[r2SCAN + T-matrix and Boltzmann transport] monoclinic Ga₂O₃, barium-for-gallium substitution, Ga tetrahedral site, q = -1, defect density 1e20 cm⁻³, without phonon–carrier scattering (remark: this method missed its lab check on dopants that give free carriers; the defect's scattering is probably a little low): mean phonon relaxation rate due to defect scattering at 1.5 THz = 73 ns⁻¹, mean phonon relaxation rate due to defect scattering at 2 THz = 280 ns⁻¹, mean phonon relaxation rate due to defect scattering at 3 THz = 120 ns⁻¹, mean phonon relaxation rate due to defect scattering at 4 THz = 150 ns⁻¹, mean phonon relaxation rate due to defect scattering at 6 THz = 120 ns⁻¹
[hybrid DFT (HSE06)] monoclinic HfO₂ [P2₁/c, No. 14], complex formed by a vacancy on the oxygen sublattice and a carbon-for-oxygen substitution, 3-fold Hf-coordinated O site (mean distance 2.08 Å) and 3-fold Hf-coordinated O site (mean distance 2.08 Å), total magnetic moment 1 μB for q = +3 and 0 μB for q = +2, metastable configuration for q = +2 (remark: it has rearranged away from the named sites; one charge is never the lowest (negative U)): total mass-weighted distortion ΔQ (+3/+2) = 3.72 amu^½ Å, max. atomic displacement, +3/+2 = 0.21 Å